HSE predicts that Pd3Ag (Pm-3m) (-0.75% biaxial strain in the (001) plane) has an average volume per atom of 15.5 Å^3/atom.